Calculated properties

orthorhombic Sc6Ir3NiPd2 in Cmmm, #65
functional: optB88-vdW
DOS within ~0.4 eV of EF: 0.588 states/eV per atom

monoclinic Sn2Si3 in Cm, #8
functional: TM
DOS within ~0.4 eV of EF: 0.093 states/eV per atom

orthorhombic V6Mo3Al2Zn in Immm, #71
functional: HSE06
DOS within ~0.4 eV of EF: 0.681 states/eV per atom
isotropic shear modulus μ (Hill approximation): 60.24 GPa
VRH Young's modulus: 164.4 GPa
largest normal-mode wavenumber at the simulation cell's Brillouin-zone center: 377.1 cm⁻¹
ΔH_mix relative to V2MoAl (Fm-3m) and V2MoZn (Fm-3m): -1.444 meV per atom
Poisson's ratio (Voigt–Reuss–Hill average): 0.365

ZnGeAs2 in C2
functional: SCAN
DOS within ~0.4 eV of EF: 0.070 states/eV per atom

L10 VPt
functional: r2SCAN+SOC
DOS within ~0.4 eV of EF: 0.749 states/eV per atom

MnCo4 in I4/m
functional: LDA
remark: doubtful
DOS within ~0.4 eV of EF: 1.653 states/eV per atom
spin polarization around the Fermi energy: -12.20 %
largest local spin magnetic moment μ_spin: 1.220 μB

MgAlIn2 in F222
functional: HSE06
DOS within ~0.4 eV of EF: 0.359 states/eV per atom
largest normal-mode wavenumber at the simulation cell's Brillouin-zone center: 201.3 cm⁻¹
ΔH_mix relative to MgIn3 (I4/mmm) and MgAl3 (I4/mmm): 61.49 meV per atom

monoclinic OsAlO4 in P21/c, #14
functional: PBEsol
DOS within ~0.4 eV of EF: 0.523 states/eV per atom
spin polarization around the Fermi energy: -17.69 %
largest local spin magnetic moment μ_spin: 0.330 μB

trigonal Ni9InSb2 in P-3m1, #164
functional: PBEsol
DOS within ~0.4 eV of EF: 0.665 states/eV per atom

rhombohedral Co3PtAl4 in R3, #146
functional: HSE06
DOS within ~0.4 eV of EF: 0.169 states/eV per atom
spin polarization around the Fermi energy: 25.31 %
largest local spin magnetic moment μ_spin: 1.785 μB

trigonal Pt4S2Se5Te in P3m1, #156, under biaxial strain of +1.5% in the (0001) plane, other dimensions fixed
functional: rVV10
DOS within ~0.4 eV of EF: 0.316 states/eV per atom
E_strain: 6.140 meV per atom
avg. in-plane stress (+ = tension): 2.941 GPa

rhombohedral LuBiO2 in R-3m, #166
functional: r2SCAN
DOS within ~0.4 eV of EF: 0.160 states/eV per atom

rhombohedral Zr3Ti3AgIn in R3, #146
functional: r2SCAN+D3(BJ)-ATM
DOS within ~0.4 eV of EF: 1.011 states/eV per atom
ΔH_mix relative to Zr6AgIn (Pm-3) and Ti6AgIn (Pm-3): 28.95 meV per atom

monoclinic Ta2Nb in C2/m, #12
functional: PBEsol
DOS within ~0.4 eV of EF: 1.350 states/eV per atom

trigonal BaAlP2O8 in P-3m1, #164
functional: r2SCAN
DOS within ~0.4 eV of EF: 0.501 states/eV per atom

monoclinic LuPd2Au in C2/m, #12
functional: PBEsol
DOS within ~0.4 eV of EF: 0.210 states/eV per atom
largest normal-mode wavenumber at the simulation cell's Brillouin-zone center: 174.2 cm⁻¹

trigonal GeSi5C5Sn in P3m1, #156, +1.6% isotropic strain within the (0001) plane
functional: HSE06
DOS within ~0.4 eV of EF: 0.084 states/eV per atom

Sn3TiS7Te in P3m1
functional: optB86b-vdW
DOS within ~0.4 eV of EF: 0.220 states/eV per atom

monoclinic ZrPdGa in Cm, #8
functional: r2SCAN+D3(BJ)
DOS within ~0.4 eV of EF: 0.624 states/eV per atom

CaMgRh2O2 in Fmmm
functional: LDA
DOS within ~0.4 eV of EF: 0.695 states/eV per atom

trigonal Ti3Sn2S5Se5 in P3m1, #156, under 2 GPa pressure
functional: rVV10
DOS within ~0.4 eV of EF: 0.331 states/eV per atom

monoclinic Ge5C in P21, #4
functional: MS-B86bl
DOS within ~0.4 eV of EF: 0.288 states/eV per atom

monoclinic Rh3Cu6InSn2 in C2/m, #12
functional: vdW-DF-cx
DOS within ~0.4 eV of EF: 0.379 states/eV per atom

1T-niobium(IV) sulfide
functional: r2SCAN+D3(BJ)
DOS within ~0.4 eV of EF: 0.515 states/eV per atom

orthorhombic La2RhPtGa6 in Amm2, #38
functional: optPBE-vdW
DOS within ~0.4 eV of EF: 0.523 states/eV per atom

TaNb3PN3 in Cm
functional: MS0
DOS within ~0.4 eV of EF: 0.111 states/eV per atom

orthorhombic Ta3W2Mo in Cmmm, #65
functional: N12
DOS within ~0.4 eV of EF: 0.682 states/eV per atom
ΔH_mix relative to W5Mo (Cmmm) and Ta5Mo (Cmmm): -111.1 meV per atom

orthorhombic Ti3Ta6MoW2 in Immm, #71
functional: SOGGA
DOS within ~0.4 eV of EF: 1.170 states/eV per atom

orthorhombic MgHg3O4 in Cmmm, #65
functional: LDA
DOS within ~0.4 eV of EF: 0.146 states/eV per atom

tetragonal LaY3O in P4/mmm, #123
functional: BEEF-vdW
DOS within ~0.4 eV of EF: 1.205 states/eV per atom
isotropic shear modulus μ (Hill approximation): 30.55 GPa
VRH Young's modulus: 77.96 GPa
largest normal-mode wavenumber at the simulation cell's Brillouin-zone center: 273.0 cm⁻¹
Poisson's ratio (Voigt–Reuss–Hill average): 0.276
vL (polycrystal): 4.260 km/s

Hf2TaV3N6 in R32, on the lattice of Hf2TaNb3N6
functional: HSE12+SOC
DOS within ~0.4 eV of EF: 0.321 states/eV per atom

trigonal TiSSe in P3m1, #156
functional: LDA
DOS within ~0.4 eV of EF: 0.547 states/eV per atom